Computed values

iPr-dad adsorbed on Al/Ni-terminated NiAl(110), iPr-dad: 1,4-diisopropyl-1,4-diazabutadiene by r2SCAN+rVV10//rev-vdW-DF2 (remark: the same calculation in rev-vdW-DF2 missed its lab check) => E_ads (negative if bound) -2.43 eV, formation energy referenced to gas-phase CH4, NH3 and H2 6.97 eV
amorphous Ga-Zn-O with Ga:Zn = 1:5, 12 Ga atoms, defect-free, quenched sample 2 by r²SCAN (remark: such values missed their lab check; a learned potential made the glass) => ⁷¹Ga C_Q magnitude averaged over all sites 17.9 MHz
clean W(110), NH3 adsorbed on a full inhibitor layer of aniline (bound by aniline → C6H6N* + ½ H2; 2.0 per nm²), 1.48 nm² cell, gas at 10 Pa by transition-state theory on r2SCAN+rVV10 (remark: this method missed its lab check on layers' densities and losses; the reference surface relaxed to a lower form) => log₁₀ of the equilibrium fractional surface coverage of the undissociated molecule at 250 °C, reactions excluded -5.4
a-In–Ga–Zn–O with cation ratio In:Ga:Zn = 2:1:1, O atom (bonded to 3 In at 2.07 to 2.12 Å), defect-free, quenched sample 4 by HSE06 on r2SCAN geometries (remark: such values missed their lab check; a learned potential made the glass) => NQCC C_Q for ¹⁷O -3.87 MHz
quartz (silica) [P3221, No. 154], Al at the Si position next to C at the Si position, charge 0, C1 symmetry, local vibrational mode: the 2nd highest of 2 by RPBE at r2SCAN's lattice (remark: its lab check passed, but had no case like this) => harmonic vibrational frequency 1354 cm^-1
a free-standing (011) film of 8 cation layers cut from monoclinic (P21/c) HfO2, with 1 × (3 O replaced by 2 N) on each face per 37 Å² cell by r2SCAN+rVV10 (remark: not checked against measurements) => avg. cation Bader charge, cation layer no. 1 from surface, avg. of both faces 2.46 e, avg. cation Bader charge, cation layer no. 2 from surface, avg. of both faces 2.54 e, avg. cation Bader charge, cation layer no. 3 from surface, avg. of both faces 2.64 e, avg. cation Bader charge, cation layer no. 4 from surface, avg. of both faces 2.65 e
amorphous Al2O3 with 7.2 OH per 100 Å² of surface, reaction O-H* + Mo(PhEt)2 → O-Mo(PhEt)(PhEt·H)* (Mo(PhEt)2 = bis(ethylbenzene)molybdenum), 2.22 nm² cell by optB88-vdW//r2SCAN+rVV10 (remark: r2SCAN+rVV10 missed its lab check on barriers; a lower path may exist; one patch of a glass that a learned potential made; other bonds change too; the slab has a lower form) => barrier height measured from the adsorbed state 1.35 eV, saddle-point energy relative to the isolated reactants 0.03 eV
the reaction Ti(CH3CH(CH3)O)3(NH2)* → Ti(CH3CH(CH3)O)3* + NH2* on N/Ti-terminated TiN(100) by harmonic transition-state theory on r2SCAN+rVV10//rev-vdW-DF2 (remark: the same calculation in rev-vdW-DF2 missed its lab check on barriers) => log10(k1/s⁻¹), forward step, T = 200 °C -4.9, log10(k1/s⁻¹), forward step, T = 300 °C -1.5, log10(k1/s⁻¹), forward step, T = 400 °C 0.8, common logarithm of the rate constant of the back reaction in s⁻¹ per site, at 300 °C and unit coverages 11.2
Si(110), with one H on each top Si atom, reaction Si-H* + AsH3 → Si-AsH2* + H2, 1.25 nm² cell, gas at 10 Pa by transition-state theory on HSE06-D3(BJ)//r2SCAN+rVV10 (remark: r2SCAN+rVV10 missed its lab check on sticking probabilities) => log10 of the net turnover frequency in s⁻¹ at 150 °C, neglecting competing reactions -20.3, log10 of the net turnover frequency in s⁻¹ at 250 °C, neglecting competing reactions -16.1, log10 of the net turnover frequency in s⁻¹ at 350 °C, neglecting competing reactions -13.2, log10 of the net turnover frequency in s⁻¹ at 450 °C, neglecting competing reactions -11.1
elementary step SiHI2* → SiI2* + H* on the Si-terminated (011) surface of IrSi (axes b < a < c) by optB88-vdW//rev-vdW-DF2 (remark: the same calculation in rev-vdW-DF2 missed its lab check) => activation energy from the adsorbed reactant 0.44 eV
clean Mo(110), C atom (in C11H13Hf; bonded to 3 H and Hf, and to Mo of the surface) of reacted HfCp2Me2 (split into C11H13Hf (on Mo) and CH3 (on Mo)), coverage 0.89 per nm² by PBEsol ΔSCF on r2SCAN+rVV10 geometries (remark: its lab check passed, but had no case like this; other products may be lower) => C 1s core-level binding energy (CLBE, Fermi-level reference, aligned to one measured peak) 283.54 eV
Cu monomer at a close-packed step on Al(100) by transition-state theory on r2SCAN+rVV10 (remark: this method missed its lab check on barriers; the prefactor is assumed, and may be tenfold off) => push-out rate per path for descending the step at 25 °C 84 s⁻¹, push-out rate per path for descending the step at 100 °C 12000 s⁻¹, push-out rate per path for descending the step at 250 °C 3.5e+06 s⁻¹, push-out rate per path for descending the step at 400 °C 8.2e+07 s⁻¹
bare InP(110), reaction MoO2Cl2 → MoO2Cl* + Cl* (dissociative adsorption), 1.47 nm² cell by r2SCAN+rVV10 => transition-state interatomic distance of the Mo–P bond made in the reaction 2.41 Å, transition-state interatomic distance of the Cl–In bond made in the reaction 2.51 Å, transition-state interatomic distance of the Mo–Cl bond broken in the reaction 3.08 Å, lower bound on the imaginary frequency of the transition state 67 cm^-1
thiophene adsorbed on bare Co(0001), coverage 1.19 per nm², intact by r2SCAN+rVV10 (remark: at best metastable, as a reacted form is lower in r2SCAN+rVV10) => adsorption-induced deformation energy of the surface 0.22 eV, energy cost of distorting the adsorbate from its free geometry to its adsorbed geometry 1.26 eV, ΔE_int of the deformed adsorbate and slab -3.25 eV, non-local van der Waals contribution to the adsorption energy -0.61 eV
model native oxide of Cu: Cu2O(100), bridging OH coverage 5.6 per nm², HfCl4 adsorbed on a full inhibitor layer of 3-hexyne (bound by hexyne + H* → C6H11*; 2.8 per nm²), less one molecule per cell,, 1.43 nm² cell by optB88-vdW//r2SCAN+rVV10 (remark: not checked against measurements; includes a rearrangement of the surface) => E_ads of the molecule (negative = bound) -1.22 eV
bare Ru(0001), N atom (bonded to 3 C, and to Ru of the surface) of intact adsorbed NEt3, coverage 0.99 per nm² by r2SCAN on r2SCAN+rVV10 geometries => net Bader charge of the nitrogen atom in the ground state -1.04 e, Bader atomic charge q(N) in the core-hole final state, hole charge counted -1.10 e, screening electrons gained by the adsorbate with the core hole (Bader count, which overstates charge transfer) 0.45
amorphous InGaZnO4 with 6.9 OH per nm², surface Zn atom (bonded to 4 O; 1.9 Å below the adsorbate-free surface's top heavy atom) beside reacted TaCl5 (split into Cl4Ta (on In and O) and Cl (on Ga)), coverage 0.86 per nm² by PBEsol ΔSCF on r2SCAN+rVV10 geometries (remark: its lab check passed, but had no case like this; one small patch, and a learned potential made the glass; the surface is metastable, as it has a lower form; other products may be lower) => Zn 2p3/2 chemical shift referenced to the substrate's own Zn 2p3/2 line 0.31 eV
monoclinic gallium oxide, N at an interstitial site, in its lowest form at each charge by DD-r2SCAN (remark: not checked against measurements) => lowest principal value of the elastic dipole tensor for q = -1, EF = E_VBM (positive = expansive) 6.4 eV, middle eigenvalue of the elastic dipole tensor, charge state -1, EF at the valence band maximum (positive for lattice expansion) 10.2 eV, highest principal component of the elastic dipole tensor, P_max (charge state -1, Fermi level at the valence band maximum, positive for expansion of the host) 17.8 eV
gas-phase reaction Hf(OMe)3(OEt) → Hf(OH)(OMe)3 + C2H4 by transition-state theory on ωB97M-V//PBE0-D3(BJ) (remark: not checked against measurements) => log10 of the first-order rate coefficient at the high-pressure limit, in s⁻¹, at 200 °C -16.9, log10 of the first-order rate coefficient at the high-pressure limit, in s⁻¹, at 300 °C -11.5, log10 of the first-order rate coefficient at the high-pressure limit, in s⁻¹, at 400 °C -7.7
RuAl(110) + 4.0 F/nm² (adsorbed on the bare surface), reaction F(g) → F(surface), 1.00 nm² cell by RPBE//r2SCAN+rVV10 (remark: r2SCAN+rVV10 missed its lab check; a rebuilt layer, which a real surface needn't reach; r2SCAN+rVV10's magnetism here may be an artefact) => mean ΔE_rxn from zero up to this coverage -4.41 eV
gaseous PbCl2, name: lead dichloride by binary-encounter-Bethe (BEB) theory on Hartree-Fock orbitals with an ωB97M-V threshold (remark: not checked against measurements; too low, as an outer core shell is left out) => Maxwellian electron-impact ionization rate coefficient at Te = 2 eV 2.7e-16 m³/s, Maxwellian electron-impact ionization rate coefficient at Te = 3 eV 2.5e-15 m³/s, Maxwellian electron-impact ionization rate coefficient at Te = 5 eV 1.6e-14 m³/s, Maxwellian electron-impact ionization rate coefficient at Te = 10 eV 8.2e-14 m³/s
monoclinic P21/c ZrO2 doped with 18.8% Si on the cation sites, stress-free, one quasi-random Zr26Si6O64 cell by LDA (remark: a more distorted form of the stress-free monoclinic phase is lower) => mean static dielectric constant at fixed strain 19.3, smallest principal static relative permittivity, strain-clamped 16.6, second-largest principal static permittivity at constant strain 19.6, maximum principal value of the clamped static dielectric tensor (constant strain) 21.8
gas-phase dissociative ionization e⁻ + Pt(allyl)2 → Pt(allyl) + allyl⁺ + 2 e⁻ by r2SCAN-D4//ωB97X-D3(BJ) (remark: not checked against measurements) => 0 K thermochemical threshold energy 12.17 eV
one excess Rb atom in organosilicate low-k dielectric (SiCOH) with 1/4 of bridges as CH2, charge +1, mean over cells by r²SCAN (remark: the glass is a bond-switching model) => atoms-in-molecules charge of Rb at the migration TS 0.90 e, total magnetisation at the diffusion saddle point 0 μB, dNN(Rb) at the migration transition state 2.46 Å, distortion energy of the amorphous matrix at the saddle point for migration 0.81 eV
gaseous trimethoxyborane (B(OMe)3), C atom (bonded to 3 H and O; one of 3 alike), isolated molecule by PBEsol ΔSCF on r2SCAN+rVV10 geometries => binding energy Eb of the carbon 1s level with respect to the vacuum level on a scale anchored to one measured peak 292.17 eV, EB(C 1s) − EB(C 1s of C bonded to 4 H in gas-phase CH4) 1.33 eV
C_i at the asymmetric 104° (2 -3 5)/(-1 0 -1) GB in NiSi (MnP type), site ranked 18 of 147 from the most stable by a learned potential, 0.79 solute atoms per nm² by LAK + Landauer transport (remark: the same calculation in r2SCAN missed its lab check on pure metals' clean boundaries; may depend on the cell's size; may not be converged) => increase in resistance-area product over the clean boundary 0.11 fΩ m², resistance–area product (RA) 2.12 fΩ m², average reflection probability R for electrons incident from the (2 -3 5) grain 54.1 %, average reflection probability R for electrons incident from the (-1 0 -1) grain 57.3 %, area-normalized Landauer conductance 0.2634 ×10¹⁵ S/m²
gas-phase dissociative ionization e⁻ + Cu(PMe3) → Cu + PMe3⁺ + 2 e⁻ by PBE0-D3(BJ)//ωB97X-D3(BJ) (remark: not checked against measurements) => 0 K thermochemical threshold energy 8.45 eV
the reaction SiH* → H* + Si* on Si-terminated C54-TiSi2(111) by harmonic transition-state theory on rev-vdW-DF2 (remark: this method missed its lab check on barriers; the surface itself rearranges) => common logarithm of the rate constant of the back reaction in s⁻¹ per site, at 300 °C and unit coverages 9.8
ZnO (zinc oxide), C at the Zn position, charge +2, C relaxed off the site by r²SCAN (remark: rough, as an atom is too loosely held to be harmonic) => smallest eigenvalue of the on-site force-constant matrix of C 19.8 eV/Å², on-site force constant of C along the intermediate principal axis 59.8 eV/Å², C self-force constant along the stiffest principal axis 60.6 eV/Å²
sulfur impurity at the CSL Σ5 (310)[001] symmetric tilt boundary in fcc copper, one solute atom per 0.81 nm² by RPBE (remark: only its sign in r2SCAN was checked against measurements) => Rice-Wang strengthening energy per solute atom (positive = strengthening, negative = embrittling), solute in its most stable site on either fracture surface -1.55 eV
Sn adatom on a free-standing 1H-TaS2 monolayer containing a single top-layer S vacancy, where it lands from above, in a periodic sheet of 47 atoms by rev-vdW-DF2 => vacuum level on the atom's side minus Fermi level 5.73 eV
gas-phase ion-pair formation e⁻ + SiMe(OMe) → SiMe⁺ + OCH3⁻ + e⁻ by PBE0-D3(BJ)//ωB97X-D3(BJ) (remark: not checked against measurements) => 0 K thermochemical threshold energy 10.19 eV